Within transition-state theory on optB88-vdW//r2SCAN+rVV10, trimethylaluminium adsorbed on a full inhibitor layer of bis(dimethylamino)dimethylsilane (bound by SiMe2(NMe2)2 + H* → SiC4H12N* + C2H7N; 2.1 per nm²) on amorphous SiO2 with 4.1 OH per nm² (1.45 nm² cell) (remark: not checked against measurements; one patch of a glass that a learned potential made; the slab has a lower form; with estimated vibrations) is found to have an Arrhenius desorption activation energy of the intact molecule at 250 °C of 1.23 eV, a log10 of the rate coefficient for molecular desorption in s⁻¹ at 150 °C of 4.2, a log10 of the rate coefficient for molecular desorption in s⁻¹ at 250 °C of 7.0 and a log10 of the rate coefficient for molecular desorption in s⁻¹ at 350 °C of 8.9.
An O atom (bonded to 3 Ga; to 3 Ga and 1 Zn without the defect; 2.69 Å from the defect) at an O vacancy holding one H (charge +1; as H on metal; the missing O was bonded to 2 In and 1 Ga; nearest metals In at 2.0 Å, Ga at 2.0 Å, In at 2.1 Å, Ga at 3.0 Å and In at 3.5 Å) in low-density a-InGaZnO4 (ρ = 5.24 g/cm³) was studied in r²SCAN (remark: not checked against measurements; a learned potential made the glass; without the cell's charged background, about 0.2 eV higher per unit of positive charge; with the core hole its sign may differ), where its O 1s XPS binding energy shift (initial-state approximation) referenced to the mean of all O sites in the defect-free film equals 0.93 eV and its initial-state contribution to the O 1s binding energy shift, referenced to the same atom with no defect present equals 0.05 eV.
a pair of neutral Li and Cd atoms in vacuum (classical trajectories on the repulsive branch of the lowest potential curve found, at the stated c.m. energy) was studied in scalar-relativistic r2SCAN (remark: not checked against measurements), where its momentum-transfer cross section at 100 eV equals 2.12 Å², its momentum-transfer cross section at 300 eV equals 1.09 Å², its momentum-transfer cross section at 1000 eV equals 0.464 Å² and its momentum-transfer cross section at 3000 eV equals 0.186 Å².
the reaction SiHCH3* → CH3* + SiH* on W(110) was studied in rev-vdW-DF2 (remark: not checked against measurements), where its reaction energy at infinite separation of the adsorbed species equals -0.08 eV.
SiClF3_ads → SiClF2_ads + F_ads on silicon-terminated NbSi2(10-12) was studied in rev-vdW-DF2, where its Si-F bond length in the transition state (breaking bond) equals 1.72 Å, its ν‡ (magnitude of the imaginary frequency, fixed slab) equals 71 cm⁻¹, its net QTAIM charge on the adsorbate in the transition state equals -0.38 e and its ZPE correction to Ea,fwd equals -0.04 eV.
The reaction [C4H9O3P]H* + Ru(EtCp)2 → [C4H9O3P]Ru(EtCp)* + EtCpH (Ru(EtCp)2 = bis(ethylcyclopentadienyl)ruthenium) at a full inhibitor layer of butylphosphonic acid (bound by BuPO3H2 + OH* → PC4H10O3* + H2O; 5.4 per nm²) on amorphous Al2O3 with 7.2 OH/nm² (simulation cell cross-section 1.11 nm²) was studied in HSE06-D3(BJ)//r2SCAN+rVV10 (remark: not checked against measurements; one patch of a glass that a learned potential made; the reference layer relaxed to a lower form; the separated products may be too high; the slab has a lower form), where its ΔE, separated reactants → separated products equals 2.82 eV.
Within DLPNO-CCSD(T)/CBS//B3LYP-D4 plus ωB97M-V/SMD solvation, the cleavage of the Ge–Ge bond in the Ge cluster model GeH2(GeH3)-GeH3 by aqueous HF2⁻ (explicit solvation by 3 extra waters, 1 molar etchant, direct channel, not via an adduct) (remark: this method missed its lab check; the change with temperature is unreliable; a lower path may exist; ωB97M-V's barriers for Ge and SiGe are far above those from measured etch rates) is found to have a log10 of the Eyring rate constant per bond (s⁻¹) at 80 °C and 1 M etchant of -11.6.
Within optB88-vdW//rev-vdW-DF2, the reaction SiH2N(C(CH3)(NCH3))(CH3)* → SiHN(C(CH3)(NCH3))(CH3)* + H* on Sc/Si-terminated ScSi(010) (axes c < a < b) (remark: the same calculation in rev-vdW-DF2 missed its lab check; the program warned about an electronic state; no saddle, as the path falls straight to the products) is found to have a proposed-path barrier height above the adsorbed initial state of 0.50 eV.
Cleavage along a (110) plane decorated with H interstitials in InP (F-43m) (4.05 H per nm² or 1 per primitive cell of the plane, neutral cell, cut between atomic planes 2.09 Å apart, with In and P outermost on both sides, with H in the crystal before cleaving) was studied in r²SCAN, where its partial charge on hydrogen from Bader analysis equals -0.46 e, its shortest H-P interatomic distance equals 1.442 Å and its length increase ΔL perpendicular to the sheet equals 0.26 Å.
*Mo(OH) → *Mo + *OH on Mo(321) was studied in RPBE//rev-vdW-DF2 (remark: this method puts whole depositions too far uphill), where its reaction energy at infinite separation of the adsorbed species equals -0.31 eV.
the gas-phase reaction Ag(NEt2) → AgH + EtN=CHMe was studied in PBE0-D3(BJ) (remark: not checked against measurements), where its ΔH‡_298K for a single step equals 150.4 kJ mol⁻¹ and its single-step entropy of activation, ΔS‡, at 298 K and 1 bar equals 7 J/(mol K).
Within r²SCAN, the Σ5 (001) twist grain boundary in L12 Al3Sc is found to have a largest interstitial void radius, measured to the nearest nucleus of 2.21 Å.
Within ωB97M-V/SMD//B3LYP-D4, the fourth transition state in the aqueous cleavage of the Si-N bond of Si(NH2)2F-N(SiH3)2 (a cluster model of silicon nitride) by water (3 further explicit waters, in pure water, associative path; at this point: Si-O forms and H transfer) is found to have a WBI of the Si–N bond to the leaving group of 0.69, an IAO charge on the central Si atom of 1.83 e, an IAO charge on the leaving N of -1.34 e and a forming-bond Si–O Wiberg index of 0.08.
Within r²SCAN, Fd-3m Si with [Pb_Si] = 1.5×10²¹ cm⁻³ (3.12% of lattice sites) (neutral dopants on a regular lattice, r2SCAN cell of the dopant-free crystal, SOC off) (remark: not checked against measurements) is found to have a doped-to-undoped conduction band velocity ratio at the filling level for one electron per dopant, corrected for supercell band folding of 1.01, a spectral weight of the unfolded conduction band at the hypothetical EF for n = N_dopant of 96 %, a fraction of conduction-band weight on lead at the level one electron per dopant would fill to of 4.8 % and a replaced-atom character of the undoped conduction band at the energy corresponding to a filling of one electron per dopant of 3.1 %.
S substituting for Si at the coincidence interface of Pnma NiSi(010) with Ta-terminated WC-type TaN(0001) (A = 1.42 nm² per solute, coincidence lattice of 5:19 surface meshes, azimuthal rotation 7.4°, TaN strained by 3.5% and -3%) was studied in r²SCAN (remark: not checked against measurements; an idealized interface, with no sites tried inside the TaN; the fracture surfaces are metastable; the host has moments that may be an artifact; the conductor would break within itself first), where its energy of segregation to the TaN free surface created by fracture, from a substitutional site in bulk NiSi (negative if exothermic) equals -3.42 eV.
a pair of neutral Si and La atoms in vacuum (lowest potential curve found, separated-atom asymptote set to zero) was studied in scalar-relativistic ωB97M-V (remark: not checked against measurements), where its two-body interaction energy at 1.2 Å separation equals 69.57 eV, its two-body interaction energy at 1.3 Å separation equals 46.39 eV, its two-body interaction energy at 1.4 Å separation equals 30.26 eV, its two-body interaction energy at 1.5 Å separation equals 19.08 eV, its two-body interaction energy at 1.6 Å separation equals 11.53 eV and its two-body interaction energy at 1.8 Å separation equals 3.016 eV.
A surface N atom (bonded to 3 Al, and to Mo of the adsorbate; 0.1 Å above the adsorbate-free surface's top heavy atom) beside reacted MoO2Cl2 (split into ClMoO2 (on Al and N) and Cl (on Al)) on bare (10-10) face of AlN (surface coverage 1.08 nm⁻²) was studied in r2SCAN+rVV10 (remark: other products may be lower), where its N-Al bond length (min) equals 1.86 Å, its distance from N to its farthest bonded Al neighbor equals 1.96 Å and its N–Mo bond length to the adsorbate equals 2.18 Å.
LaPdCd2 (Cmcm) (r2SCAN cell and atomic positions, with b > c > a) was studied in r2SCAN + Boltzmann transport with a constant relaxation time (remark: this method missed its lab check on Hall coefficients for a constant mean free path; a component's sign depends on the scattering that is assumed; so anisotropic that a polycrystal's value can lie far from the mean), where its ordinary Hall coefficient for B ∥ a and ωcτ ≪ 1 at 295 K (RH < 0 for electrons) equals -0.585 ×10⁻¹⁰ m³/C, its ordinary RH at 295 K (H ∥ b, low-field limit, negative if electron-like) equals 3.34 ×10⁻¹⁰ m³/C, its ordinary weak-field Hall coefficient at 295 K with the field along the c axis (negative for electron-like carriers) equals 2.79 ×10⁻¹⁰ m³/C and its direction-averaged ordinary low-field Hall coefficient RH at 295 K (negative for electrons) equals 1.85 ×10⁻¹⁰ m³/C.
Within RPBE ΔSCF on r2SCAN+rVV10 geometries, a surface Rh atom (bonded to 9 Rh, and to 2 C of the adsorbate; 0.2 Å above the adsorbate-free surface's top heavy atom) beside reacted thiophene (rearranged) on bare (111)-oriented rhodium surface (surface coverage 1.01 nm⁻²) (remark: its lab check passed, but had no case like this; other products may be lower) is found to have a binding energy of the Rh 3d5/2 photoemission line (zero at the Fermi level, calibrated using one measured line) of 307.09 eV and an EB(Rh 3d5/2) − EB(substrate Rh 3d5/2) of -0.13 eV.
Within DD-r2SCAN, interstitial H next to interstitial H in monoclinic HfO2 (P21/c) (net spin 0 μB at charge +2 and 1 μB at charge +1) (remark: one charge is never the lowest (negative U); the pair isn't bound at some charges; such values missed their lab check) is found to have an E_abs for electron photoemission to the conduction band from q = +1 (vertical) of 1.83 eV.
the gas-phase reaction Y(Me-amd)3 → Y(Me-amd)2 + Me-amd (Me-amd: N,N'-dimethylacetamidinato) was studied in a collision-limit estimate on ωB97M-V//PBE0-D3(BJ) (remark: not checked against measurements), where its log10 of an upper bound on the high-pressure rate constant in s⁻¹ at 200 °C equals -33.5, its log10 of an upper bound on the high-pressure rate constant in s⁻¹ at 300 °C equals -24.2 and its log10 of an upper bound on the high-pressure rate constant in s⁻¹ at 400 °C equals -17.6.
Within DD-PBE0, chlorine incorporated in place of oxygen in an amorphous In-Ga-O network (In-to-Ga ratio of 2 to 1) (O site originally coordinated by two Ga (1.87, 1.89 Å) and two In (2.41, 2.47 Å), Fermi level at the CBM, relative to ½Cl2 and ½O2) (remark: a learned potential made the glass; not checked against measurements; one site in one model) is found to have an energy of formation for charge state +1 of 2.60 eV and an energy of formation for charge state -1 of 3.33 eV.
Within PBE0-D3(BJ)//ωB97X-D3(BJ), the gas-phase dissociative ionization e⁻ + GaMe2(OtBu) → GaMe2 + OtBu⁺ (rearranged) + 2 e⁻ (remark: not checked against measurements) is found to have a thermochemical threshold Eth(0 K) of 9.84 eV.
LuRuB4 (Pbam) (geometry optimized at the r²SCAN level, axis convention c < a < b) was studied in r2SCAN + spin-orbit coupling + Boltzmann transport with a constant mean free path (remark: the same calculation in r2SCAN missed its lab check), where its apparent carrier concentration from the magnitude of the mean Hall coefficient at 295 K equals 1.02 ×10²² cm⁻³ and its Hall mobility per nm of mean free path at 295 K equals 2.04 cm² V⁻¹ s⁻¹.
Ir_Si in diamond cubic Si (charge +1, atom: Si with 1 Ir at 2.33 Å and 3 Si at 2.38 Å, 2.3 Å from the defect) was studied in PBEsol ΔSCF on r2SCAN geometries (remark: such values missed their lab check; one k-point can split like atoms by about 0.3 eV; the frozen core may make Si's shifts 10 to 20% too large; less sure, as charge may have moved towards the hole), where its Si 2p core-level shift relative to the perfect crystal equals 0.36 eV.
Within HSE06, interstitial-type H defect near the interface of a monoclinic HfO2(001) layer on non-crystalline SiO2 (1.5 Å from interface 1 in a-SiO2, bonded to 1 O for q = +1 and to 1 Si for q = -1) (remark: one site in one model; the H stays a proton, with its electrons on the stack's own atoms; this method missed its lab check) is found to have an effective U for charge state 0 of -2.34 eV.
EtOH adsorbed on fluorinated bixbyite Y2O3(111), with 3.1 bridging F per nm² (0.52 intact molecules per nm²) was studied in HSE06-D3//r2SCAN+rVV10 (remark: not checked against measurements), where its electronic adsorption energy ΔE_ads, exothermic negative equals -1.35 eV.
wz-AlN with a cation-site Lu concentration of 25% (unstressed single-domain crystal, disorder represented by a single Al36Lu12N48 quasirandom cell) was studied in PBEsol (remark: not checked against measurements), where its piezoelectric tensor element e33 equals 2.09 C/m², its piezoelectric tensor element e31 equals -0.73 C/m², its piezoelectric tensor element e15 equals -0.32 C/m² and its clamped-film piezoelectric coefficient e31,f equals -1.81 C/m².
ZrBe5 (P6/mmm) (r2SCAN structure) was studied in r2SCAN + spin-orbit coupling + Boltzmann transport with a constant mean free path (remark: the same calculation in r2SCAN missed its lab check), where its apparent carrier concentration from the magnitude of the mean Hall coefficient at 295 K equals 0.853 ×10²² cm⁻³ and its Hall mobility per nm of mean free path at 295 K equals 3.74 cm² V⁻¹ s⁻¹.
Substitutional vanadium on the Ga site in zinc blende GaAs (F-43m) (net magnetization 2 μB (q = 0), 3 μB (q = -1)) was studied in HSE06, where its E(0/-1) - E_VBM equals 1.18 eV and its E_CBM - E(0/-1) equals 0.18 eV.
a-In-Ga-Zn-O (In:Ga:Zn = 2:1:3) containing an O_i defect (at a site where it rests at charge 0 as a peroxide ion, with O bonded to Zn at 1.95 Å, Zn at 1.97 Å, Zn at 2.43 Å, and O bonded to Zn at 1.95 Å, In at 2.22 Å, Fermi level at the conduction band minimum, against ½O2) was studied in HISS (remark: a learned potential made the glass; not checked against measurements, and a related check on crystals missed; a single hole may be bound too weakly; one site in one model; a lower form of another sort isn't counted), where its energy of formation for charge state -1 equals 0.78 eV.
Sc-doped monoclinic Hf0.75Zr0.25O2 (P21/c) with Sc on 6.25% of cation sites and charge-compensating vacancies on 1.56% of O sites (zero pressure, one Hf23Zr7Sc2O63 SQS) was studied in r2SCAN+rVV10 (remark: not checked against measurements), where its bulk modulus (Voigt–Reuss–Hill average) equals 192 GPa and its shear modulus G (VRH) equals 98 GPa.